Simulation summary

Q: What does GFN1-xTB (tight binding) give for a substitutional gold atom (Au(Ge)) in hexagonal-diamond Ge (P63/mmc, #194) (substituted fraction x = 1/48)?
A: The calculated electronic gap between occupied and empty levels is 0.000 eV.

Q: What does DFT (r2SCAN) give for a substitutional germanium impurity at the aluminum site (Ge(Al)) in Sr2FeAlO6 (P4/mmm, #123) (substituted fraction x = 1/4) (remark: doubtful)?
A: The N(E) within ~0.4 eV of EF is 0.236 states/eV per atom, the DOS spin polarization near EF is -15.33 % and the total spin magnetic moment of the cell is 14.47 μB.

Task: estimate the DFT-PBEsol result for the (11-20) surface of PdAuSnBi (P3m1) (8.6 Å film).
Answer: E_vac − EF 4.47 eV

Q: What does DFT (r2SCAN) give for a neutral native ytterbium interstitial (Yb(i)) in YbPtSb (F-43m, #216) (24-atom supercell, referenced to the pure elements)?
A: The defect formation enthalpy ΔHf is -0.74 eV.

Q: What does DFT (r2SCAN) give for a neutral Mg vacancy in Ca2Mg6Y (P6/mmm) (27-atom cell)?
A: The N(E) within ~0.4 eV of EF is 0.792 states/eV per atom.

Q: What does r²SCAN+rVV10 give for the (100) surface of Cu3SbTe4 (I-42m, #121) (thickness t = 15.1 Å)?
A: The surface energy per unit area is 0.63 J m-2.

Q: What does BLYP give for VMoSi (P-62m, #189)?
A: The N(E) within ~0.4 eV of EF is 0.614 states/eV per atom.

Task: estimate the PET-OMat-S (machine-learned potential) result for a neutral Zr-on-Ti antisite (site 3 of 3) in Zr2Ti3NbN6 (Pm) (24-atom cell, from the pure elements).
Answer: defect formation enthalpy ΔHf 0.14 eV

Task: estimate the DFT (LDA) result for In3Ga3PAs5 (R3, #146).
Answer: E_form -0.23 eV/atom

Task: estimate the vdW-DF2 result for Ba3ScTa2O9 (P-3m1, #164).
Answer: N(E) within ~0.4 eV of EF 0.218 states/eV per atom

Q: What does DFT (r2SCAN) give for TaRu5Al4 (P4/mmm, #123)?
A: The N(E) within ~0.4 eV of EF is 0.508 states/eV per atom.

Q: What does r²SCAN+rVV10 give for a neutral Sn-on-Se antisite in TiSn3S6Se2 (C2) (24-atom cell, from the pure elements)?
A: The defect formation enthalpy ΔHf is 0.96 eV.

Q: What does DFT (r2SCAN) give for SrAsP2 (Cm, #8)?
A: The mean bond length at the P site for 2-fold coordination is 2.258 Å and the mean bond length at the As site for 2-fold coordination is 2.340 Å.

Q: What does DFT-PBEsol give for the (110) surface of Pd5Cu4 (I4/mmm, #139) (thickness t = 5.7 Å)?
A: The N(E) within ~0.2 eV of EF is 0.915 states/eV per atom.

Q: What does DFT-PBEsol give for a neutral Ga vacancy (site 1 of 3) in Ca2Au3Ga4Al (P-4m2) (30-atom cell, from the pure elements)?
A: The defect formation enthalpy ΔHf is 1.22 eV.

Q: What does DFT-PBEsol give for CsRb2Ag3Sb2 (R-3m, #166)?
A: The compression modulus is 20 GPa.

Task: estimate the r²SCAN+SOC result for the (100) surface of Pt3Cu4 (I4/mmm, #139) (thickness t = 4.1 Å).
Answer: N(E) within ~0.2 eV of EF 0.820 states/eV per atom

Task: estimate the DFT (r2SCAN) result for Pt3Ni5GeSi3 (Pm, #6).
Answer: N(E) within ~0.4 eV of EF 0.223 states/eV per atom

Task: estimate the DFT-PBEsol result for the (010) surface of double perovskite Ca2FeMoO6 (thickness t = 8.3 Å).
Answer: N(E) within ~0.2 eV of EF 0.267 states/eV per atom, DOS spin polarization near EF -94.30 % and largest single-site spin moment (m_max) 3.313 μB

Task: estimate the hybrid DFT (HSE06) result for Li substituting for Mg in Mg2Rh (I4/mcm) (1 in 16).
Answer: substitution energy E_sub 0.82 eV

Task: estimate the r²SCAN+rVV10 result for a neutral native selenium interstitial (Se(i)) in Bi2Sb2Se3Te3 (C2/m, #12) (30-atom supercell, referenced to the pure elements) (remark: doubtful: it includes the strain energy of another functional's geometry).
Answer: defect formation enthalpy ΔHf 1.32 eV

Task: estimate the DFT-PBEsol result for a neutral nitrogen vacancy (V(N)) (site 4 of 6) in ordered Zr0.5Ti0.5N (P4mm, #99) (48-atom supercell, referenced to the pure elements).
Answer: defect formation enthalpy ΔHf 3.38 eV

Task: estimate the MACE-MPA-0 (machine-learned potential) result for a substitutional copper impurity at the gold site (Cu(Au)) in CaLaAuZn (F-43m, #216) (substituted fraction x = 1/8).
Answer: substitution energy E_sub 1.41 eV

Q: What does DFT-PBEsol give for Pb3Hg3SeS5 (Cm, #8)?
A: The mean atomic volume is 26.7 A^3/atom.